Compound & System & Theory & Remark & Core-level O 1s binding-energy shift (relative to the same atom without the defect) [eV] \\
\hline
amorphous HfO2 on monolayer WSe2 & O atom (bonded to 2 Hf at 1.94 to 1.97 Å with an angle of 110°; 3.3 Å from the defect's centre; 1.3 Å into the amorphous HfO2 from the interface) at an O vacancy (charge 0; 4.2 Å into the amorphous HfO2 from the interface) in a stack & HSE06 ΔSCF on HSE06+D3(BJ) geometries & atoms' shifts narrowly missed their lab check; one small model of the interface & -0.13 \\